Simulation summary

Calculations on CuIn3Si2 (Pbcm) with DFT-r2SCAN yield a magnetization M of 0.00 μB/atom.

With DFT-r2SCAN, we obtain for CuHg2Pd2Pt (P3m1) a calculated density of 14.89 g/cc, an energy above the lowest-energy combination of other phases of 93 meV/atom, a crystal binding energy relative to isolated atoms of 3.24 eV atom⁻¹ and a density of states at the Fermi level of 0.39 per eV per atom.

Calculations on FeRuSc2Te6 (Pmn2_1) with r2SCAN+rVV10 yield a formation energy of -0.70 eV atom⁻¹.

With DFT-r2SCAN, we obtain for Ba2Sb2Te5 (P21212) a calculated min. direct gap of 0.80 eV.

With DFT-HSE06, we obtain for GeSb2Zn (Pna2_1) a calculated VBM–CBM gap of 0.55 eV.

With r2SCAN+U, we obtain for Co2MnO4Zn (Amm2) a largest site-resolved magnetic moment of 3.96 Bohr magnetons, a magnetic polarization J of 0.00 T and an energy of the lowest non-ferromagnetic order relative to the ferromagnetic state of -78.1 meV per magnetic atom.

Calculations on La2NiSnS6 (P-1) with r2SCAN+rVV10 yield a calculated min. direct gap of 0.85 eV.

Calculations on CaGeO4 (P1) with DFT-r2SCAN yield a magnetization M of 0.03 μB/atom.

Calculations on monoclinic trirutile CrO6Ta2 with r2SCAN+U yield a largest site-resolved magnetic moment of 3.07 Bohr magnetons, a magnetic polarization J of 0.00 T and an energy of the lowest non-ferromagnetic order relative to the ferromagnetic state of -3 meV per magnetic atom.

Calculations on F6OSiTi (P-1) with r2SCAN+rVV10 yield a calculated min. direct gap of 3.75 eV.

With DFT-r2SCAN, we obtain for BiIr2O6Pt (Cmmm) a formation energy of -0.87 eV atom⁻¹.

With DFT-PBEsol, we obtain for GaH2Nb10Sn7V14 (Cmmm) a calculated VBM–CBM gap of 0.00 eV.